r2SCAN shifted to the HSE06 gap predicts that Ba3UN4 (Fmm2, #42) has a n(0) of 2.52, a high-frequency relative permittivity of 6.33, an index of refraction at 589 nm of 2.80, a birefringence in the long-wavelength limit of 0.132, a 589 nm birefringence of 0.130 and a photon energy hν at the 1 per micron onset of direct absorption of 2.23 eV.

r2SCAN+U predicts that FeZrF6 (P-1, #2) has a bulk-to-shear modulus ratio of 0.61, a longitudinal acoustic velocity of 2.77 km s⁻¹, a shear-wave speed c_s of 1.99 km s⁻¹, a Debye velocity of 2.15 km s⁻¹, a Debye temperature T_D of 257 K and a κ_min of 0.60 W/(m K).

r2SCAN meta-GGA predicts that MoFe2Ni9 (P4/mmm, #123) has a Mo-4d N(E_F) per eV per Mo atom of 1.22, a Fe-3d N(E_F) per eV per Fe atom of 0.27 and a Ni-3d N(E_F) per eV per Ni atom of 0.58.

r2SCAN+U+rVV10 gives Cs2NaMoBr6 (Fm-3m, #225) a calculated E_g^dir of 2.94 eV.

r2SCAN+U shifted to the HSE06 gap gives Co3Nb(PO4)4 (Pm, #6) a calculated onset–gap separation (E_onset − E_gap) of 0.00 eV, a photon energy hν at the 10 per micron onset of direct absorption of 3.00 eV, a direct contribution to the absorption coefficient at 589 nm of 2.4 per μm and a limiting efficiency of a 0.5-micrometre-thick solar cell based on the direct absorption spectrum of 18.3 %.

r2SCAN meta-GGA predicts that Ca3MnNi8 (R3m, #160) has a density of electronic states at ε_F of 0.63 per eV per atom.

r2SCAN meta-GGA gives HfPt2Ga2 (Pmmn) a Pt–Ga nearest-neighbor distance of 2.54 Å and a Hf–Pt nearest-neighbor distance of 2.64 Å.

r2SCAN+rVV10 predicts that Rb3TaTeSe3 (R3m, #160) has a m_e* of 1.30 m₀.

r2SCAN+SOC predicts that LiSr2CoN2 (P4_2/mnm, #136) has a MAE per unit volume of 0.31 MJ/m³, a MAE of 0.20 meV per magnetic atom, an anisotropy field B_a of 3.5 T, a dimensionless magnetic hardness (κ) of 2.82, a BH_max limit of 10 kJ/m³ and a spin magnetization of 0.22 T.

r2SCAN+rVV10 gives ordered BaRhGe0.5Si0.5 (P4mm, #99) a volume per atom of 27.9 A^3/atom.

r2SCAN meta-GGA gives Pd3SbTe (Pmc2_1, #26) a mean Pd Bader volume of 18.9 Å^3, a mean Sb Bader volume of 21.7 Å^3 and a mean Te Bader volume of 28.7 Å^3.

r2SCAN+U gives MgFe2SnO6 (R3, #146) an average Bader charge of Mg of 1.76 e, an average Bader charge of Fe of 1.91 e, an average Bader charge of Sn of 2.54 e and an average Bader charge of O of -1.35 e.